Calculated properties

Formula & Theory & Remark & Result \\
\hline
crystalline Re deposited on a-HfSiO4, with 7 O/nm² at the interface & r²SCAN & a learned potential made the glass; this method failed its lab check & WF_eff 4.992 eV \\
film of monoclinic As2Se3(010) on cubic BN(110) & r2SCAN+rVV10 with HSE06 band edges & - & valence band offset E_v(As2Se3) − E_v(BN) 2.00 eV; conduction band offset E_c(As2Se3) − E_c(BN) -1.83 eV \\
crystalline NbWC2 on amorphous ZrO2 & r²SCAN & a learned potential made the glass; this method failed its lab check & WF_eff 4.102 eV \\
PdBi2 contact to 1L-MoTe2 & r2SCAN+rVV10 with HSE06 band edges & this method failed a lab check: a barrier's change between two contacts, against spectra & Schottky barrier to the conduction band 0.362 eV; Schottky barrier to the valence band 1.014 eV \\
hexagonal ThNi2(0001)/HfO2(100) (Pca21) contact & r2SCAN+rVV10 with HSE06 band edges & this method failed a lab check: a barrier's change between two metals on one substrate & Schottky barrier to the conduction band 1.12 eV; Schottky barrier to the valence band 4.92 eV \\
a-Si0.7Zr0.3O1.45N0.36/InP interface & r2SCAN with hybrid band edges & a learned potential made the glass; this method failed its lab check & conduction-band offset ΔE_c (Si0.7Zr0.3O1.45N0.36 minus InP) 3.283 eV; valence-band offset ΔE_v (barrier for holes from InP into Si0.7Zr0.3O1.45N0.36) 1.877 eV \\
junction between SrSnO3 and Ba0.5Pb0.5Hf0.75Sn0.25O3 (substrate: Ba0.5Pb0.5Hf0.75Sn0.25O3(001)) & a dielectric-dependent hybrid with spin–orbit coupling & - & valence band offset E_v(SrSnO3) − E_v(Ba0.5Pb0.5Hf0.75Sn0.25O3) -0.788 eV; calculated band gap of SrSnO3 3.918 eV; calculated band gap of Ba0.5Pb0.5Hf0.75Sn0.25O3 4.521 eV \\
monolayer MoSSe (Se side down) on Os(0001) & r2SCAN+rVV10 & - & unrelaxed work of adhesion 1.195 J m⁻²; interfacial spacing 2.502 Å; WF of the contact 5.516 eV; change in vacuum level upon adsorption of the 2D material -0.244 eV \\